Calculated properties

According to r2SCAN meta-GGA, Be$_{4}$Se$_{3}$O (space group P$\bar{4}$3m) has a static dielectric constant κ of 9.9. According to r2SCAN meta-GGA, MgGa$_{2}$SiN$_{4}$ (space group I$\bar{4}$2m) has a static dielectric constant κ of 9.0. At the DFT-LDA level, ordered Mg$_{0.25}$Cd$_{0.75}$Se$_{0.75}$S$_{0.25}$ (space group R3m) (remark: doubtful) shows a static dielectric constant κ of 9.6. According to r2SCAN meta-GGA, CsRb2KH4 (space group P4/mmm) has a static dielectric constant κ of 11.6. According to DFT (PBEsol), LiMgInO$_{3}$ (lithium magnesium indium oxide) (space group Imm2) has a static dielectric constant κ of 15.7. At the r2SCAN meta-GGA level, SrGaAlS4 (space group P4/nbm) shows a static dielectric constant κ of 8.4. According to DFT (PBEsol), GaAsS4 (space group I-4) (using the InAsS4 cell parameters) has a static dielectric constant κ of 9.2. According to DFT (PBEsol), LaScO3 (space group R-3) has a static dielectric constant κ of 23.1. When LaScO3 (Pnma) is measured, the static permittivity is 30 (298 K). According to r2SCAN meta-GGA, YO$_{2}$ (yttrium oxide) (space group C2/m) has a static dielectric constant κ of 11.6. At the DFT (PBEsol) level, barium tungsten oxide (space group I4$_{1}$/amd) shows a static dielectric constant κ of 7.2. Measurements on BaWO4 (I41/a) find a static permittivity of 8.2 (ceramic, microwave frequency, sintered). At the DFT (PBEsol) level, CsCl2 (space group C2/m) shows a static dielectric constant κ of 9.2. At the DFT (PBEsol) level, intermetallic Rb$_{2}$KAu$_{3}$Bi$_{2}$ (space group R$\bar{3}$m) (at 2 GPa) (remark: doubtful) shows a static dielectric constant κ of 21.1. According to DFT (PBEsol), SrTiBr$_{6}$ (strontium titanium bromide) (space group R$\bar{3}$m) has a static dielectric constant κ of 6.2. According to DFT (PBEsol), PbCd$_{2}$S$_{3}$ (lead cadmium sulfide) (space group Imm2) (+4.5% uniaxial strain along [001], other dimensions held) has a static dielectric constant κ of 11.4. According to DFT (PBEsol), Ca$_{2}$CO$_{4}$ (space group Pnma) has a static dielectric constant κ of 9.6. At the DFT (PBEsol) level, Y2CN2O2 (space group P63/mmc) (+2.25% uniaxial strain along [0001]) shows a static dielectric constant κ of 12.1. At the DFT (PBEsol) level, Mg2AgInSe4 (space group I-42m) (at 2 GPa) (remark: doubtful) shows a static dielectric constant κ of 9.0. At the r2SCAN+D4 level, cubic perovskite strontium metasilicate (at 10 GPa) shows a static dielectric constant κ of 15.5. When SrSiO3 (C2/c) at ambient pressure is measured, the static permittivity is 7 (approximate value). At the r2SCAN meta-GGA level, ordered ZnS$_{0.75}$Te$_{0.25}$ (space group Cm) shows a static dielectric constant κ of 9.3. According to DFT (PBEsol), ordered NaMg$_{0.5}$Zn$_{0.5}$BN$_{2}$ (space group C222) has a static dielectric constant κ of 8.3. At the DFT (PBEsol) level, Ga$_{4}$Al$_{3}$N$_{7}$ (gallium aluminum nitride) (space group R3m) shows a static dielectric constant κ of 9.6. According to r2SCAN meta-GGA, Ba2SiGeO6 (space group Fm-3m) (remark: doubtful) has a static dielectric constant κ of 58.0. According to r2SCAN meta-GGA, ordered MgSn$_{0.5}$Ge$_{0.5}$N$_{2}$ (space group I$\bar{4}$) has a static dielectric constant κ of 9.2. At the r2SCAN meta-GGA level, ordered In$_{0.2}$Ga$_{0.8}$P (space group R3m) (-1% uniaxial strain along [0001]) shows a static dielectric constant κ of 11.7.